First-principles data

| Formula | Case | Method | Remark | log10 of the frequency factor for reaction of the adsorbed molecule in s⁻¹ at 250 °C | log10 of the rate constant from the adsorbed state in s⁻¹ at 250 °C |
|---|---|---|---|---|---|
| amorphous SiO2 with 4.1 OH per nm² | reaction O-H* + ZrCp(NMe2)3 → O-Zr(NMe2)3* + CpH (ZrCp(NMe2)3 = (cyclopentadienyl)tris(dimethylamido)zirconium), 1.45 nm² cell, gas at 10 Pa | transition-state theory on r2SCAN+rVV10 | this method missed its lab check on sticking probabilities; a lower path may exist; one patch of a glass that a learned potential made; the saddle may be that of another motion; the slab has a lower form; with estimated vibrations | 10.5 | -2.8 |
| clean Mo(110) | reaction Mo(PhEt)2 → C16H19Mo* + H* (by C-H scission; Mo(PhEt)2 = bis(ethylbenzene)molybdenum) at a full inhibitor layer of butylphosphonic acid (bound by BuPO3H2 → PC4H10O3* + ½ H2; 5.9 per nm²), 1.54 nm² cell, gas at 10 Pa | transition-state theory on r2SCAN+rVV10 | not checked against measurements; from a constrained structure, not a true saddle; the inhibitors move aside, over an unknown barrier; with estimated vibrations | 12.5 | -90.1 |
| clean Cu(111) | reaction [CHO2]* + Hf(NMe2)4 → NMe2* + [CHO2]Hf(NMe2)3* (Hf(NMe2)4 = tetrakis(dimethylamido)hafnium) at a full inhibitor layer of HCOOH (bound by HCOOH → CHO2* + ½ H2; 6.7 per nm²), 1.48 nm² cell, gas at 10 Pa | transition-state theory on r2SCAN+rVV10 | not checked against measurements; from a constrained structure, not a true saddle; with estimated vibrations | 13.1 | 2.1 |
| amorphous Si3N4 with 4.3 NH2 and 4.3 NH per nm², carrying the product of N-H* + Ru(C6H6)(chd) → N-Ru(C6H6)(chd·H)* | reaction Ru(C6H6)(chd·H)* + H2 → RuH(C6H6)(chd·H)* + H* (with that H on an atom that held the fragment), 1.16 nm² cell, gas at 10 Pa | transition-state theory on r2SCAN+rVV10 | not checked against measurements; a lower path may exist; its edge-sharing tetrahedra may be unusually reactive; one patch of a glass that a learned potential made; the precursor's own reaction is doubtful; the slab has a lower form; with estimated vibrations | 11.3 | 8.0 |
| clean TiSi2(001) with the C54 structure | reaction Ru(cymene)(chd) → Ru(cymene)* + chd* (with further changes of bonds; Ru(cymene)(chd) = (1,3-cyclohexadiene)(p-cymene)ruthenium), 1.57 nm² cell, gas at 10 Pa | transition-state theory on r2SCAN+rVV10 | this method missed its lab check on sticking probabilities; a higher saddle may lie on the way; the adsorbed molecule has a nearly broken bond; the slab has a lower form; with estimated vibrations | 13.1 | 6.5 |
| clean W(110) | reaction Mo(MeCp)(CO)2(NO) → Mo(MeCp)(CO)(NO)* + CO* (Mo(MeCp)(CO)2(NO) = dicarbonyl(methylcyclopentadienyl)(nitrosyl)molybdenum) at a full inhibitor layer of acetylacetone (enol) (bound by Hacac → C5H7O2* + ½ H2; 2.7 per nm²), 1.48 nm² cell, gas at 10 Pa | transition-state theory on r2SCAN+rVV10 | not checked against measurements; from a constrained structure, not a true saddle; the top may be a constrained point on the way into the layer; with estimated vibrations | 8.9 | -13.8 |
| hydroxylated monoclinic ZrO2(-111), with 4.5 bridging OH per nm² | reaction Ru(tmm)(CO)3 → Ru(tmm)(CO)2* + CO (Ru(tmm)(CO)3 = tricarbonyl(trimethylenemethane)ruthenium) at a full inhibitor layer of bis(dimethylamino)dimethylsilane (bound by SiMe2(NMe2)2 + H* → SiC4H12N* + C2H7N; 2.3 per nm²), 1.33 nm² cell, gas at 10 Pa | transition-state theory on r2SCAN+rVV10 | not checked against measurements; from a constrained structure, not a true saddle; the reference layer relaxed to a lower form; with estimated vibrations | 12.9 | -43.5 |
| amorphous Al2O3 with 7.2 OH per 100 Å² of surface | reaction [C2H3O2]* + AlMe3 → Me* + [C2H3O2]AlMe2* (AlMe3 = trimethylaluminium) at a full inhibitor layer of acetic acid (bound by AcOH + OH* → C2H3O2* + H2O; 5.4 per nm²), less one molecule per cell,, 1.11 nm² cell, gas at 10 Pa | transition-state theory on r2SCAN+rVV10 | not checked against measurements; one patch of a glass that a learned potential made; the reference layer relaxed to a lower form; the slab has a lower form; with estimated vibrations | 13.1 | -6.0 |